First-principles data

| Compound | Space group | System | Method | Remark | Result |
|---|---|---|---|---|---|
| gas-phase dissociative ionization e⁻ + Hnacnac → CH3NHC(CH2)CHC(CH3)NCH3 + H⁺ + 2 e⁻ | - | parent molecule: N,N'-dimethyl-2,4-pentanediimine (enamine) | ωB97M-V//ωB97X-D3(BJ) | - | thermochemical onset at 0 K 17.18 eV |
| cubic tungsten (W) | Im-3m | freestanding [110]-oriented nanowire, 1.28 nm in diameter,, 36 atoms per unit cell, T = 300 K, transport along the wire axis | RPBE on rescaled r²SCAN geometries | not checked against measurements; the k-mesh may miscount a channel | ballistic conductance 8.38 G₀; specific ballistic conductance Gb/A 0.498 ×10¹⁵ S/m²; ballistic conductance per unit area normalised by its bulk value 0.608; conductivity normalised by its bulk value at the same constant τ 0.139; relative contribution of the majority spin channel to the total ballistic conductance 48 % |
| an O vacancy near the interface of amorphous SiO2 on amorphous InGaZnO4 | - | 0.8 Å into the amorphous InGaZnO4 from interface 1, total charge 0, reaction: among the atoms of the O vacancy + H2, a step that breaks Ga-H, In-O, In-O, In-Si and O-H and forms Ga-H, In-O, In-O and Si-H | r²SCAN + transition-state theory with a kT/h prefactor | one path at one site in one model; a more direct path may be much lower; not checked against measurements | log10 of the forward rate constant (s⁻¹) from the ZPE-corrected barrier at 125 °C -2.7; log10 of the forward rate constant (s⁻¹) from the ZPE-corrected barrier at 400 °C 3.9; common logarithm of the zero-point-corrected back-reaction rate in s⁻¹ at 125 °C -7.1; common logarithm of the zero-point-corrected back-reaction rate in s⁻¹ at 400 °C 1.3 |
| hexagonal gallium nitride (GaN) | P6_3mc | TSD with Burgers vector 1c, Burgers vector [0001], line along [0001], core structure: double 6 ring, with bonds between like atoms, dipole array with cores 19 Å apart | dielectric-dependent r²SCAN hybrid on r²SCAN geometries | not checked against measurements | dislocation energy per unit length, including core and elastic contributions 3.794 eV/Å |
| amorphous Ga-Zn oxide (Ga:Zn = 5:1) | - | O atom (bonded to 3 Ga and 1 Zn; 2.59 Å from the defect) at an O vacancy holding one H (charge -1; as H on metal; the missing O was bonded to 3 Ga; nearest metals Ga at 1.5 Å, Ga at 1.7 Å, Ga at 2.1 Å, Ga at 3.2 Å and Ga at 3.4 Å) | DFT-r2SCAN | not checked against measurements; a learned potential made the glass; metals trap two of the electrons, and in HSE06 such forms are almost never as stable as charge +1; without the cell's charged background, about 0.2 eV higher per unit of positive charge; with the core hole its sign may differ | O 1s BE shift (initial state only) vs. mean O BE of the defect-free film 0.21 eV; initial-state chemical shift of the O 1s XPS binding energy from the same atom's defect-free value -0.23 eV |
| 2,4-dimethyl-1,3-pentadiene adsorbed on hydroxylated α-Al2O3(0001), with 15.3 bridging OH per nm² | - | intact molecule, surface coverage 0.73 nm^-2 | r²SCAN+rVV10 | not checked against measurements | adsorption energy, negative when adsorption is favourable -0.76 eV |
| monoclinic hafnium oxide | - | N interstitial, overall spin moment 0 μB when the defect charge is -1, 1 μB when it is -2 | DFT-r2SCAN | one charge is never the lowest (negative U); one vibration describes it poorly; the host also self-traps holes; such barriers missed their lab check, and real ones can be far lower | ΔEb for hole capture, q = -2 (classical, from potential energy curves along the configuration coordinate) 0.21 eV |
| amorphous In-Ga-Zn-O (In:Ga:Zn = 2:2:1) | - | In atom (bonded to 6 O at 2.06 to 2.64 Å), quenched sample no. 6, free of defects | DFT-r2SCAN | such values missed their lab check, which had only other elements; a learned potential made the glass | QCC C_Q for In-115 -151 MHz; electric field gradient asymmetry parameter 0.56 |
| Ru(0001), with a full layer of H in fcc hollows | - | surface Ru atom (bonded to 2 H and 9 Ru, and to Cl of the adsorbate; level with the adsorbate-free surface's top heavy atom) beside reacted ClF3 (split into ClF2 (on Ru) and F (on Ru)), coverage 0.99 per nm² | RPBE ΔSCF on r²SCAN+rVV10 geometries | its lab check passed, but had no case like this; other products may be lower | Ru 3d5/2 BE (vs. EF, one-point calibration to experiment) 279.83 eV; Ru 3d5/2 binding energy shift relative to the substrate peak -0.16 eV |
| gas-phase dissociative ionization e⁻ + Sr(C5Me5) → Sr⁺ + C5Me5 + 2 e⁻ | - | - | PBE0-D3(BJ)//ωB97X-D3(BJ) | not checked against measurements | thermochemical onset at 0 K 8.26 eV |
| gas-phase ion-pair formation e⁻ + SiEt(NMe2)2 → Si(NMe2)2⁺ + C2H5⁻ + e⁻ | - | - | r²SCAN-D4//ωB97X-D3(BJ) | not checked against measurements | thermochemical onset at 0 K 9.28 eV |
| gaseous Cu2(C9H19N2O)2 in the saturated vapor over solid Cu2(C9H19N2O)2 (C9H19N2O has SMILES CCOC(=NC(C)C)[N-]C(C)C) | - | molecular crystal, sp. gr. P21/c, Z(primitive) = 2 | r²SCAN+rVV10//rev-vdW-DF2 | the same calculation in rev-vdW-DF2 missed its lab check on differences between like compounds; melting and decomposition are ignored; a very soft mode may overstate the entropy and pressure | mole fraction in the saturated vapor at a total pressure of 1 Torr 1 |
| hydrogenated silicon nitride glass (SiN:H, H atomic fraction 20%) represented by Si44N62H26 | - | one CO molecule | transition-state theory on rev-vdW-DF2 on r²SCAN+rVV10 geometries | not checked against measurements; the glass is a bond-switching model; for the intact gas, which may also react with the glass; uncertain by an order of magnitude or more; a real film may be far more permeable; in some cells what the saddle joins is unconfirmed, or the gas reacts beyond the saddle | lg P at 25 °C (permeability P in mol/(m·s·Pa), dilute permeant, median over 5 cells) -59.5; lg P at 200 °C (permeability P in mol/(m·s·Pa), dilute permeant, median over 5 cells) -43.4; lg P at 400 °C (permeability P in mol/(m·s·Pa), dilute permeant, median over 5 cells) -35.2 |
| a-HfO2/a-Al2O3 interface with a nearby oxygen vacancy | - | a-Al2O3 side, 0.3 Å from interface 2, local coordination 1 Al + 2 Hf, Fermi level at the valence band maximum of a-HfO2, O2 molecule reference | DFT-HSE06 | one site in one model; not checked against measurements | defect formation energy in charge state +1 2.86 eV; defect formation energy in charge state 0 6.18 eV |
| freestanding ZrO2 membrane with (-101) faces and 8 cation layers, derived from the monoclinic P21/c polymorph | - | biaxially strained by -1.5%, no adsorbates | r²SCAN+rVV10 | the same calculation in HSE06 missed its lab check; the k-mesh can miss a band edge | ionisation potential from the bulk valence band maximum averaged over the two faces 6.79 eV |
| amorphous Ga-Zn oxide (Ga:Zn = 1:5) | - | O atom (bonded to 1 Ga and 2 Zn; 3.58 Å from the defect) at an O vacancy holding one H (charge +1; as H on metal; the missing O was bonded to 2 Ga and 1 Zn; nearest metals Ga at 1.7 Å, Zn at 1.8 Å, Ga at 3.0 Å, Zn at 3.5 Å and Zn at 3.5 Å) | LAK on r²SCAN geometries | such values missed their lab check; a learned potential made the glass; includes a lasting rearrangement of the glass | ¹⁷O NMR quadrupolar coupling parameter C_Q 4.03 MHz |